Calculated properties

According to r²SCAN+rVV10, Mg2Al2Se5 (space group P-3m1) has a highest mode slope of 6.0 cm-1/GPa, a highest mode Gruneisen parameter of 0.47, a least Gruneisen parameter of modes from 50 cm-1 of 0.3 and a bulk modulus of 37 GPa. At the r²SCAN level, NiAs-type NiBi (space group P63/mmc) shows a highest phonon frequency of 212 cm-1, a mean phonon frequency of 117 cm-1, a Debye temperature of the mean phonon frequency of 225 K, a widest phonon gap of 0 cm-1, a zero point energy of 21.8 meV/atom and an isochoric specific heat at 298 K of 0.181 J/(g K).